Compound  Symmetry  System  Method  Remark  Result  experiment
Y₄CuO₇  C2/m  -  LDA  doubtful: it includes the strain energy of another functional's geometry  formation enthalpy -3.36 eV per atom  -
Ca₂Ag₂MnNi₇  Pm  -  HSE  -  mean density of states in a window of roughly ±0.4 eV centred on EF 0.273 states/eV per atom; electron spin polarization in an energy window around EF -14.39 %; highest spin magnetic moment among all atomic sites 4.204 μB  -
Hf₂VIn  P4/mmm  biaxial ε∥ = -0.5%, (001) plane  LDA  -  theoretical bandgap 0.00 eV  -
La₂ScSn₂  Immm  -  GGA-PBEsol  -  softest optical mode frequency at q = 0 (negative if unstable) 65.93 cm-1  -
MnGa₂Se₄  I4̄  +1% axial strain along [001] at fixed cross-section  TPSS  -  magnetic moment 0.71 μB/atom  -
rock-salt ScSe  Fm-3m  -3% biaxial strain in the (111) plane  r²SCAN  -  unit-cell parameter a 5.429 Å; D_calc 5.158 g cm⁻³; mean nearest-neighbor separation 2.715 Å; minimum first-shell coordination distance d_min of Sc 2.715 Å; maximum first-shell bond length around scandium 2.715 Å; out-of-plane strain ε⊥ for the (111) orientation 3.656 %  unstrained ScSe (NaCl type, Fm-3m): a = 5.398 Å (298 K)
BaAl₂TiO₆  R3  R3-ordered, unlike-pair fraction 33%  GGA-PBEsol  -  energy measured from that of the R3̄ ordering with an unlike-pair fraction of 67% 54.60 meV/atom  -
Pb₅CdSe₃Te₃  P3m1  -  GFN1-xTB (tight binding)  -  average volume per atom 27.9 Å3/atom  -